Calculated properties

According to rev-vdW-DF2, solid Co(C14H20Si2) (C14H20Si2 has SMILES C[Si](C)(c1ccc[cH-]1)[Si](C)(C)[c-]1cccc1) (crystal of discrete molecules, P21, 2 f.u. per primitive cell) has a mean Co-C bond length of 2.086 Å, a nearest C–H distance between neighboring molecules of 2.58 Å, a shortest intermolecular H···H distance of 2.32 Å, a nearest Si–H distance between neighboring molecules of 3.45 Å and a nearest Co–C distance between neighboring molecules of 4.31 Å.

At the rev-vdW-DF2 level, Co(SiF3)(CO)4 in solid form (molecular crystal, space group Cmce, 4 formula units per primitive cell) shows a mean Co-C bond length of 1.788 Å, a mean Co-Si bond length of 2.234 Å, a nearest F–C distance between neighboring molecules of 3.05 Å, a shortest intermolecular F···F distance of 2.86 Å, a nearest Si–O distance between neighboring molecules of 3.63 Å and a nearest Co–F distance between neighboring molecules of 3.60 Å.

At the rev-vdW-DF2 level, solid Co3(CO)9Se (molecular crystal, space group P-1, 2 formula units per primitive cell) shows a mean Co-C bond length of 1.781 Å, a mean Co-Se bond length of 2.286 Å, a mean bridged Co-Co distance of 2.647 Å, a shortest intermolecular O···O distance of 2.86 Å, a shortest intermolecular C···C distance of 3.43 Å and a nearest O–C distance between neighboring molecules of 3.18 Å.